Simulation summary

1. InMg$_2$N in P6$_3$/mmc, #194: RPA on RPBE's orbitals, for r2SCAN+rVV10's lowest face surface energy in the random phase approximation 0.79 J/m²
2. Al$_2$RhLi in Fm-3m, #225: RPA on RPBE's orbitals, for r2SCAN's lowest face surface energy in the random phase approximation 1.46 J/m²
3. ZrGaAl2 in I4/mmm: RPA on RPBE's orbitals, for r2SCAN's lowest face surface energy in the random phase approximation 1.65 J/m²